Calculated properties

* monoclinic cesium sodium technetium oxide (Cs₃NaTc₂O₈) (C2/m): DFT-r2SCAN paramagnetic Curie temperature θp -0.57 K
* monoclinic nickel chromium sulfide (NiCr₂S₄) (C2/m): DFT-r2SCAN paramagnetic Curie temperature θp -264 K
* Na4CoO4 (P-1): r2SCAN+U paramagnetic Curie temperature θp -43 K
* orthorhombic molybdenum iron phosphide (MoFeP) (Pnma): DFT-r2SCAN paramagnetic Curie temperature θp 126 K
* monoclinic C₄H₅GdN₂O₇S (P2₁/c): r2SCAN+rVV10 paramagnetic Curie temperature θp 0.49 K
* orthorhombic barium gadolinium zinc oxide (BaGd₂ZnO₅) (Pnma): DFT-r2SCAN paramagnetic Curie temperature θp -17 K
* monoclinic Ba₂FeAs₂O₆ (C2/m): r2SCAN+U paramagnetic Curie temperature θp 2.1 K
* triclinic C₁₄H₁₄N₂NiO₅S₂ (P1̄): r2SCAN+rVV10 paramagnetic Curie temperature θp -0.43 K